Simulation summary

Cu3Au4Zn2 (C2/m, monoclinic) | DFT (r2SCAN) | electronic density of states at the Fermi level N(EF): 0.24 per eV per atom
C11H10O2 (P-1, triclinic) | r²SCAN+rVV10 | minimum C–H interatomic distance: 1.08 Å | minimum C–O interatomic distance: 1.22 Å | nearest-neighbour C–C distance: 1.36 Å
PuSe2I2 (P-1, triclinic) | r²SCAN+rVV10 | net spin moment: 0.00 μB per atom
Ni5Pt2Si3 (Cmc21) | DFT (r2SCAN) | Ni 3d orbital occupancy per atom: 8.9 | occupied Ni 3d band center relative to the Fermi level: -2.11 eV | Pt 5d orbital occupancy per atom: 9.0 | occupied Pt 5d band center relative to the Fermi level: -4.05 eV | Si 3p orbital occupancy per atom: 3.0 | occupied Si 3p band center relative to the Fermi level: -4.93 eV